Calculated properties

Compound  System  Method  Remark  log10(net TOF / s⁻¹) at 150 °C, without competing reactions  log10(net TOF / s⁻¹) at 250 °C, without competing reactions  log10(net TOF / s⁻¹) at 350 °C, without competing reactions
amorphous SiO2 with 4.1 OH per nm²  reaction O-[C3H9Si]* + InMe3 → O-InMe2* + [C3H9Si]Me (InMe3 = trimethylindium) at a full inhibitor layer of (dimethylamino)trimethylsilane (bound by SiMe3(NMe2) + H* → SiC3H9* + C2H7N; 2.8 per nm²), less one molecule per cell,, 1.45 nm² cell, gas at 10 Pa  transition-state theory on HSE06-D3(BJ)//r2SCAN+rVV10  not checked against measurements; one patch of a glass that a learned potential made; the slab has a lower form; with estimated vibrations  -21.6  -17.8  -15.3